Formula, Space group, System, Method, Remark, Result
PtRu2GaAl2, "Cmmm, #65", -, PBEsol, -, DOS(EF) 0.224 states/eV per atom
niobium(IV) sulfide, -, "freestanding sheet, ε_biax = +3% in plane", PBE, -, DOS(EF) 1.137 states/eV per atom; ΔE vs. the undeformed cell 24.51 meV per atom; average in-plane stress (tensile positive) 3.787 N/m
NiSi2, I4/mmm, -, PBEsol, -, DOS(EF) 0.569 states/eV per atom; mean carrier speed at the Fermi energy 6.314 10⁵ m/s; energy relative to the fluorite phase 373.2 meV per atom
Ta2MoZn, Fm-3m, -, WC, doubtful, DOS(EF) 0.187 states/eV per atom; mean carrier speed at the Fermi energy 2.643 10⁵ m/s
TiNbO4, Cmmm, -, r2SCAN, -, DOS(EF) 0.598 states/eV per atom
PbRu2HfO6, P4/mmm, -, r2SCAN, -, DOS(EF) 0.559 states/eV per atom
zinc-blende vanadium(III) nitride, -, -, PBE, not the ground state, DOS(EF) 1.182 states/eV per atom; mean carrier speed at the Fermi energy 2.541 10⁵ m/s; degree of spin polarisation around EF 55.61 %; maximum local spin moment 0.774 μB; relative energy E_rel vs. the WC-type polymorph 324.3 meV per atom
Cs2ZrF4Br2, "P4/mmm, #123", uniaxially strained by -1% along [001], SCAN, -, DOS(EF) 0.432 states/eV per atom
manganese monoselenide, "P6_3/mmc, #194", -, LDA, not the ground state; doubtful, DOS(EF) 0.848 states/eV per atom; mean carrier speed at the Fermi energy 2.796 10⁵ m/s; degree of spin polarisation around EF -53.14 %
TaZrSi2, R-3m, +1% biaxial strain in the (0001) plane, PBEsol, -, DOS(EF) 0.584 states/eV per atom; ΔE vs. the undeformed cell 1.036 meV per atom; mean in-plane stress σ∥ (positive = tensile) 1.015 GPa
InBi, Pmmn, -1% biaxial strain in the (001) plane, r2SCAN+D4, -, DOS(EF) 0.386 states/eV per atom
dhcp aluminium, -, -, LDA, doubtful, DOS(EF) 0.399 states/eV per atom; mean carrier speed at the Fermi energy 11.79 10⁵ m/s